DFT results

r²SCAN+rVV10 run on tetragonal Zr3Ge (110) on top of tetragonal IrO2 (100) finished: work of separation = 7.13 J/m², shortest distance across = 2.00 Å, contact potential = -2.42 eV
r²SCAN+rVV10 run on R-3m Ti5Al2C3(0001) on I4/mmm Pa(110) finished: work of separation = 3.57 J/m², shortest distance across = 3.12 Å, contact potential = 0.918 eV
r²SCAN+rVV10 run on rhombohedral PtCoO2 (01-12) on top of orthorhombic Cu2MgSiS4 (110) (remark: this method failed a lab check: work of separation) finished: work of separation = 0.762 J/m²
r²SCAN+rVV10 run on hexagonal Ti3AlC2 (0001) on top of hexagonal Zn (0001) finished: work of separation = 3.25 J/m², shortest distance across = 2.62 Å, contact potential = 0.629 eV
r²SCAN+rVV10 run on cubic PrMg2 (111) on top of hexagonal PtSn (10-10) finished: work of separation = 2.47 J/m², shortest distance across = 2.74 Å, contact potential = -1.27 eV
r²SCAN+rVV10 run on cubic Na (110) on top of orthorhombic Cu3Sn (100), lattice match 2 finished: work of separation = 1.17 J/m², shortest distance across = 2.72 Å, contact potential = -1.86 eV
r²SCAN+rVV10 run on tetragonal ZrO2 (001) on top of orthorhombic ScAlN2 (010) [wurtzite (10-10)] finished: work of separation = 2.07 J/m², shortest distance across = 2.05 Å, interface dipole = 2.00 eV
r²SCAN+rVV10 run on cubic Ba3SnO (100) on top of hexagonal MoP (0001), lattice match 3 finished: work of separation = 2.50 J/m², shortest distance across = 3.06 Å, contact potential = -3.16 eV
r²SCAN+rVV10 run on cubic Al (111) on top of rhombohedral Y2C (0001) finished: work of separation = 2.38 J/m², shortest distance across = 3.05 Å, contact potential = 0.0250 eV
r²SCAN+rVV10 run on cubic Co2MnSi (110) on top of cubic KH (110), lattice match 4 (remark: this method failed a lab check: work of separation) finished: work of separation = 1.05 J/m²
r²SCAN+rVV10 run on TiO2 (101) (P42/mnm) on top of orthorhombic Ca2GeO4 (100) finished: work of separation = 0.833 J/m², shortest distance across = 1.94 Å, interface dipole = 2.90 eV
r²SCAN+rVV10 run on cubic LaMg2 (110) on top of rhombohedral RbNdSe2 (10-14) (remark: this method failed a lab check: work of separation) finished: work of separation = 0.823 J/m²
r²SCAN+rVV10 run on cubic SrCl2 (111) on top of hexagonal MoTe2 (0001) finished: work of separation = 0.189 J/m², shortest distance across = 3.63 Å, interface dipole = 0.0811 eV
r²SCAN+rVV10 run on Fm-3m Cu(111) on P2/c GdTaO4(010) (remark: this method failed a lab check: work of separation) finished: work of separation = 0.744 J/m²
r²SCAN+rVV10 run on hexagonal Ti (10-10) on top of orthorhombic CaB2O4 (001), lattice match 2 (remark: this method failed a lab check: work of separation) finished: work of separation = 1.31 J/m²
r²SCAN+rVV10 run on tetragonal ZnSiAs2 (110) on top of orthorhombic GdGaO3 (001), lattice match 2 finished: work of separation = 1.58 J/m², shortest distance across = 1.72 Å, interface dipole = 1.29 eV